Computed values

With DFT (r2SCAN), we obtain for Tl₃Hf deposited on ZrO₂ (remark: a learned potential made the glass; this method failed a lab check: effective work function on HfO₂) an eWF of 3.65 eV.
With r2SCAN+rVV10 with HSE06 band edges, we obtain for Sb(0001) on Ca-terminated orthorhombic perovskite-type CaTiO₃(010) an electron injection barrier of 2.37 eV.
Calculations on MgH₂(110) covered by ScAl₃(110), coincidence cell 4 with r2SCAN+rVV10 with HSE06 band edges (remark: this method failed a lab check: a barrier's change between two metals on one substrate) yield an electron injection barrier of 1.03 eV and a hole injection barrier of 3.85 eV.
With r2SCAN+rVV10 with HSE06 band edges, we obtain for Fm-3m CoSi2(110) on I-42d AgAlSe2(101) (remark: this method failed a lab check: a barrier's change between two metals on one substrate) an electron injection barrier of 0.966 eV and a hole injection barrier of 1.35 eV.
Calculations on Fm-3m NaCl(100) on P-421m BaTe3(100), fit 2 with r2SCAN+rVV10 with HSE06 band edges yield a valence-band edge of NaCl above that of BaTe₃ of -2.01 eV and a conduction-band edge of NaCl above that of BaTe₃ of 3.29 eV.
Calculations on Sc₀.₉Ti₀.₁O₁.₅₅/4H-SiC with DFT (r2SCAN) (remark: a learned potential made the glass) yield a mass density of the insulator of 3.58 g/cm^3 and a high-frequency dielectric constant of the insulator of 4.14.
With r2SCAN+rVV10 with HSE06 band edges, we obtain for Zn(0001) on fluorite-type CaF₂(111) an electron injection barrier of 3.56 eV.
With a dielectric-dependent hybrid with spin–orbit coupling, we obtain for β-Al0.75In0.25GaO3/β-Al0.5In0.5GaO3 on β-Al0.5In0.5GaO3(010) (remark: this method failed a lab check: barrier for holes) a valence-band edge of β-Al₀.₇₅In₀.₂₅GaO₃ above that of β-Al₀.₅In₀.₅GaO₃ of -0.147 eV.
With HSE06 with r2SCAN's spin-orbit shift, we obtain for a bilayer with WSe₂ on top of W₀.₇₅Mo₀.₂₅Se₂ a calculated E_g(W0.75Mo0.25Se2) of 1.74 eV and a calculated E_g(WSe₂) of 1.72 eV.
Calculations on the Cs₂HfTe₃O₁₂(11-20) surface in R-3m, No. 166 with DFT (r2SCAN) yield a γ_surf of 1.11 J m-2.
Calculations on the Zr₂N₂S(0001)/WSe₂(0001) heterojunction with r2SCAN+rVV10 with HSE06 band edges yield a valence-band edge of Zr₂N₂S above that of WSe₂ of -0.484 eV and a conduction-band edge of Zr₂N₂S above that of WSe₂ of -0.469 eV.
Calculations on an ErMg(100)/LaCuO₂(01-12) junction with r2SCAN+rVV10 (remark: this method failed a lab check: work of separation) yield a work of separation (WoS) of 1.68 J m-2.
Calculations on a RuO₂(100)/TlF(100) junction with r2SCAN+rVV10 yield a minimum distance across the interface d_min of 2.80 Å and a potential step due to the interface dipole of 0.788 eV.
With r2SCAN+rVV10, we obtain for a LiTl(111)/Ir(111) junction a work of separation (WoS) of 2.88 J m-2, a minimum distance across the interface d_min of 2.54 Å and a ΔΦ (LiTl relative to Ir) of -2.41 eV.
With DFT (r2SCAN), we obtain for PtGe on top of AlP(001) an interfacial energy per unit area (γ_int) of 0.689 J m-2.
With r2SCAN+rVV10, we obtain for an AuSn(10-10)/BAs(110) junction (remark: this method failed a lab check: work of separation) a work of separation (WoS) of 1.30 J m-2.
With r2SCAN+rVV10, we obtain for P63/mmc AlTi4N3(0001) on Imma Zn2SnO4(011) [spinel (111)], fit 2 (remark: this method failed a lab check: work of separation) a work of separation (WoS) of 4.81 J m-2.
Calculations on single-layer PbI₂ on a Ti(0001) electrode with r2SCAN+rVV10 with HSE06 band edges (remark: the sheet didn't stay whole; this method failed a lab check: a barrier's change between two contacts, against spectra) yield a hole injection barrier of 1.47 eV.
With HSE06 with r2SCAN's spin-orbit shift, we obtain for GaS on Bi2Te2S a calculated E_g(GaS) of 3.30 eV.
With r2SCAN+rVV10, we obtain for a ZrTe₃(10-1)/ZnAl₂O₄(110) junction, coincidence cell 4 (remark: this method failed a lab check: work of separation) a work of separation (WoS) of 0.687 J m-2.
Calculations on Pnma YAlO3(001) on R-3m RbSmO2(10-14) with r2SCAN+rVV10 with HSE06 band edges (remark: 4f levels left out) yield a valence-band edge of YAlO₃ above that of RbSmO₂ of -0.506 eV and a conduction-band edge of YAlO₃ above that of RbSmO₂ of 1.96 eV.
Calculations on P63/mmc Ti2AlC(0001) on P63/mmc Lu(0001) with r2SCAN+rVV10 yield a work of separation (WoS) of 3.36 J m-2, a minimum distance across the interface d_min of 2.95 Å and a ΔΦ (Ti₂AlC relative to Lu) of 1.25 eV.
Calculations on a NaCl(110)/CuGaS₂(101) junction with r2SCAN+rVV10 yield a work of separation (WoS) of 0.410 J m-2, a minimum distance across the interface d_min of 2.26 Å and a potential step due to the interface dipole of -2.19 eV.
Calculations on a GaAs(110)/CdF₂(110) junction with r2SCAN+rVV10 yield a work of separation (WoS) of 1.25 J m-2, a minimum distance across the interface d_min of 1.93 Å and a potential step due to the interface dipole of 0.926 eV.
With r2SCAN+rVV10 with HSE06 band edges, we obtain for Y₃Al₅O₁₂(100) covered by Al(100) (remark: this method failed a lab check: a barrier's change between two metals on one substrate) an electron injection barrier of 1.50 eV and a hole injection barrier of 4.74 eV.
With r2SCAN+rVV10, we obtain for a BAs(110)/CuInSe₂(110) junction a work of separation (WoS) of 0.929 J m-2, a minimum distance across the interface d_min of 2.03 Å and a potential step due to the interface dipole of 0.342 eV.
Calculations on an AgCuS(010)/BaHfN₂(001) junction with r2SCAN+rVV10 yield a work of separation (WoS) of 0.485 J m-2, a minimum distance across the interface d_min of 3.31 Å and a potential step due to the interface dipole of 2.62 eV.
Calculations on R-3m Bi(01-12) on P4/mmm Ba2Nb5O9(001) with r2SCAN+rVV10 yield a work of separation (WoS) of 0.889 J m-2, a minimum distance across the interface d_min of 3.48 Å and a ΔΦ (Bi relative to Ba₂Nb₅O₉) of 2.14 eV.
With r2SCAN+rVV10 with HSE06 band edges, we obtain for RuSb₂(101) covered by LaH₂(111) (remark: this method failed a lab check: a barrier's change between two metals on one substrate) an electron injection barrier of 0.390 eV and a hole injection barrier of 0.132 eV.
Calculations on monoclinic Al₂O₃(100) covered by MnAl(001) with r2SCAN+rVV10 with HSE06 band edges (remark: this method failed a lab check: a barrier's change between two metals on one substrate) yield an electron injection barrier of 1.45 eV and a hole injection barrier of 5.19 eV.
Calculations on a hexagonal C(0001)/TiO₂(101) [I4₁/amd] junction with r2SCAN+rVV10 yield a minimum distance across the interface d_min of 2.96 Å and a potential step due to the interface dipole of -1.01 eV.
With r2SCAN+rVV10 with HSE06 band edges, we obtain for P4/ncc Sr3SiO5(110) on P3221 SiO2(10-10) a valence-band edge of Sr₃SiO₅ above that of SiO₂ of 3.52 eV and a conduction-band edge of Sr₃SiO₅ above that of SiO₂ of 1.26 eV.